Calculated properties

compound  space group  system  theory  remark  result
amorphous SiO2 with 4.1 OH per nm²  -  reaction O-H* + Hf(NEtMe)4 → O-Hf(NEtMe)3* + HNEtMe (Hf(NEtMe)4 = tetrakis(ethylmethylamido)hafnium) at a full inhibitor layer of (dimethylamino)trimethylsilane (bound by SiMe3(NMe2) + H* → SiC3H9* + C2H7N; 2.8 per nm²), less one molecule per cell,, 1.45 nm² cell  HSE06-D3(BJ)//r2SCAN+rVV10  not checked against measurements; one patch of a glass that a learned potential made; the slab has a lower form  reaction energy from the separated reactants to the adsorbed products -1.72 eV; overall reaction energy, separated reactants to separated products -1.09 eV
the reaction NCH2CHN* → NCHCHN* + H* on Al/Ni-terminated NiAl(110)  -  -  rev-vdW-DF2  not checked against measurements  energy of reaction with all species adsorbed separately -0.08 eV
intermediate of the gas-phase oxidative addition Rh(MeCp) + Si2H6 → Rh(MeCp)(SiH3)2  -  S = 1, with both the original and the newly formed bonds  r2SCAN-D4//ωB97X-D3(BJ)  not checked against measurements  ΔH(298 K) relative to separated reactants -181.6 kJ mol⁻¹
gas-phase reaction Hacac → CH3C(O)CHC(CH2)OH + H  -  Hacac: acetylacetone (enol)  rev-vdW-DF2//PBE0-D3(BJ)  not checked against measurements  ΔrH(298 K) 374.6 kJ mol⁻¹
Co  Fm-3m  suspended (111)-oriented film, 1 nm in thickness,, 5 ML, T = 300 K, I ∥ [10-1]  r2SCAN on rescaled PBEsol geometries  not checked against measurements; a lower magnetic state may have been missed  G_ball/W (ΔEF = -0.2 eV) 15.5 G₀/nm; G_ball/W (ΔEF = -0.1 eV) 15.4 G₀/nm; G_ball/W (ΔEF = +0.1 eV) 15.7 G₀/nm; G_ball/W (ΔEF = +0.2 eV) 15.5 G₀/nm
diamond-cubic Ge  Fd-3m  Cr on Ge's site, with the pure elements as reservoirs  HSE06 hybrid DFT  an unsure finite-size correction; a hybrid suits this metal reservoir poorly; not checked against measurements  formation energy with the Fermi level at midgap 1.91 eV; preferred defect charge q with the electron chemical potential at mid-gap -1 e; charge-state 0 formation energy (EF at the VB maximum) 2.03 eV; charge-state -1 formation energy (EF at the VB maximum) 2.29 eV
reaction H2* → 2 H* on Ni/Si-terminated NiSi(111) precovered with 10.4 Si per nm²  -  surface cell area 1.16 nm²  RPBE//rev-vdW-DF2  not checked against measurements  energy of reaction with all species adsorbed separately -1.18 eV
cubic BAs  F-43m  Li at an interstitial site, charge state +1  HSE06 hybrid DFT  -  onsite force constant Φii of the lithium atom along any direction 7.5 eV/Å²
the gas-phase dissociative ionization e⁻ + MoBr2(CO)2 → MoBr(CO)2 + Br⁺ + 2 e⁻  -  -  r2SCAN-D4//ωB97X-D3(BJ)  not checked against measurements; a ground state's spin is unsure  thermodynamic threshold energy at 0 K 15.47 eV
interstitial C atom at the asymmetric 53° (12 -10 -2 3)/(-4 -6 10 13) GB in hcp Ru  -  site ranked 77 of 123 by stability with a machine-learned interatomic potential (1 = most stable), 0.77 solute atoms/nm²  r2SCAN meta-GGA  -  shortest C-Ru contact 1.91 Å; carbon solute charge by Bader partitioning -0.76 e; Voronoi cell volume of the C solute 9.3 Å^3
non-crystalline SiC hydrogenated to 42 at.% H (cell formula Si40C44H60)  -  reaction Si-H + NH3 → Si-NH2 + H2 of one molecule with one Si-H bond, at one 1.48 Å bond picked as typical, with the attacked Si bonded to 1 H, 1 C and 2 Si, and the leaving H to 1 Si, with the molecule beside it, before it reacts  r2SCAN+rVV10  the glass is a bond-switching model  distance of the departing hydrogen atom from the attacked silicon atom 1.49 Å; interatomic distance from the attacked Si center to the N of the reacting molecule 4.45 Å; N(molecule)–H(transferred) distance 1.02 Å; d(H_leaving–H_transferred) 3.37 Å
alpha-Fe  -  substitutional Zr  RPBE  this method missed its lab check  formation energy change ΔE_form for a -1.5% hydrostatic change in cell volume 186 meV; formation energy change ΔE_form for a +1.5% hydrostatic change in cell volume -180 meV; ΔEf at -2% biaxial strain in the (110) plane 300 meV; ΔEf at +2% biaxial strain in the (110) plane -248 meV; formation energy relative to the unstrained crystal at -1% strain under [100] uniaxial stress 38 meV; formation energy relative to the unstrained crystal at +1% strain under [100] uniaxial stress -36 meV